DFT results

Compound & Case & Functional & Remark & Result \\
\hline
H_i in a-In-Ga-Zn-O (In:Ga:Zn = 2:3:1) & 174-atom cell, configuration 5 & DD-PBE0 & a learned potential made the glass; the activation energy is too high, to judge by measurements & long-range migration barrier from the deepest site (charge +1) 1.58 eV \\
oxygen vacancy in amorphous indium–gallium–zinc oxide (In:Ga:Zn atomic ratio 1:1:4) & 156-atom cell, configuration 2 & HSE06 (relaxed in HSE06) & a learned potential made the glass; not checked against measurements; corrected for the glass's own relaxation & long-range migration barrier from the deepest site (charge +2) 1.58 eV \\
amorphous In$_2$O$_3$ containing an H_i defect & 180-atom cell, configuration 6 & HSE & a learned potential made the glass; the activation energy is too high, to judge by measurements & long-range migration barrier from the deepest site (charge +1) 1.41 eV \\
H_i in amorphous InGaZnO$_4$ with a low mass density of 4.75 g/cm³ & 168-atom cell, configuration 6 & DD-PBE0 & a learned potential made the glass; the activation energy is too high, to judge by measurements & long-range migration barrier from the deepest site (charge +1) 1.54 eV \\
V_O defect in amorphous In-Zn oxide, In/Zn = 5/1 & 174-atom cell, configuration 6 & HSE & a learned potential made the glass; not checked against measurements & long-range migration barrier from the deepest site (charge +2) 1.27 eV \\
H interstitial in amorphous In-Zn-O (In:Zn = 2:1) & 168-atom cell, configuration 4 & DD-PBE0 & a learned potential made the glass; the activation energy is too high, to judge by measurements & long-range migration barrier from the deepest site (charge +1) 1.40 eV \\
an O vacancy in amorphous Ga2O3 & 180-atom sample no. 2 & HISS & a learned potential made the glass; not checked against measurements & long-range migration barrier from the deepest site (charge +2) 1.88 eV \\
H_i in a-In-Ga-Zn-O (In:Ga:Zn = 10:1:1) & 177-atom cell, configuration 2 & r²SCAN & a learned potential made the glass; the activation energy is too high, to judge by measurements & long-range migration barrier from the deepest site (charge +1) 1.56 eV \\
an O vacancy in amorphous In-Ga-Zn oxide (In:Ga:Zn = 2:1:1) & 171-atom sample no. 8 & DD-PBE0 & a learned potential made the glass; not checked against measurements & long-range migration barrier from the deepest site (charge +2) 1.61 eV \\
oxygen vacancy in amorphous indium–gallium–zinc oxide (In:Ga:Zn atomic ratio 1:3:6) & 154-atom cell, configuration 1 & HSE06 (relaxed in HSE06) & a learned potential made the glass; not checked against measurements & long-range migration barrier from the deepest site (charge +2) 1.77 eV \\
oxygen vacancy in amorphous indium–gallium–zinc oxide (In:Ga:Zn atomic ratio 1:3:2) & 168-atom cell, configuration 8 & HSE06 (relaxed in HSE06) & a learned potential made the glass; not checked against measurements & long-range migration barrier from the deepest site (charge +2) 1.64 eV \\
H interstitial in amorphous In-Zn-O (In:Zn = 1:2) & mean over samples & HISS & a learned potential made the glass; the activation energy is too high, to judge by measurements & long-range migration barrier from the deepest site (charge +1) 1.40 eV \\
H_i in a-In-Ga-Zn-O (In:Ga:Zn = 1:1:2) & 162-atom cell, configuration 5 & r²SCAN & a learned potential made the glass; the activation energy is too high, to judge by measurements & long-range migration barrier from the deepest site (charge +1) 1.27 eV \\
V_O defect in amorphous Ga-Zn oxide, Ga/Zn = 5/1 & 174-atom cell, configuration 3 & HSE06 (relaxed in HSE06) & a learned potential made the glass; not checked against measurements; corrected for the glass's own relaxation & long-range migration barrier from the deepest site (charge +2) 1.57 eV \\
V_O defect in amorphous In-Ga oxide, In/Ga = 1/2 & 180-atom cell, configuration 7 & HSE & a learned potential made the glass; not checked against measurements & long-range migration barrier from the deepest site (charge +2) 2.08 eV \\
oxygen vacancy in amorphous indium–gallium–zinc oxide (In:Ga:Zn atomic ratio 3:2:1) & 174-atom cell, configuration 7 & HISS & a learned potential made the glass; not checked against measurements & long-range migration barrier from the deepest site (charge +2) 1.39 eV \\
H_i in a-In-Ga-Zn-O (In:Ga:Zn = 5:1:3) & 168-atom cell, configuration 6 & HSE06 (relaxed in HSE06) & a learned potential made the glass; the activation energy is too high, to judge by measurements & long-range migration barrier from the deepest site (charge +1) 1.52 eV \\